Computed values

Within r2SCAN+rVV10, AlN(10-10):OH,H (one OH per top Al, one H per top N) + 8.6 HCl nm⁻² (surface unit cell of 0.93 nm²) (remark: a rebuilt layer, which a real surface needn't reach; the starting surface has a lower form) is found to have a shift of the vacuum level from the unmodified surface (against the potential deep in the slab) of 0.64 eV.

Within RPBE//r2SCAN+rVV10, initially clean m-WO3(001) with an adsorbed HCl density of 2.8 × 10¹⁴ cm⁻² (surface unit cell of 1.08 nm²) is found to have a shift of the vacuum level from the unmodified surface (against the potential deep in the slab) of 0.16 eV.

Within r2SCAN+rVV10, rearranged NH2/NH-terminated amorphous Si3N4 after adsorption of 3.4 HCl/nm² (surface unit cell of 1.16 nm²) (remark: a rebuilt layer, which a real surface needn't reach; one patch of a glass that a learned potential made; the starting surface has a lower form) is found to have a shift of the vacuum level from the unmodified surface (against the potential deep in the slab) of 1.37 eV.

Within RPBE//r2SCAN+rVV10, the clean (110) surface of rutile-phase GeO2 following HBr adsorption to a coverage of 0.9 molecules/nm² (surface unit cell of 1.07 nm²) (remark: sensitive to the slab's thickness) is found to have a shift of the vacuum level from the unmodified surface (against the potential deep in the slab) of -0.11 eV.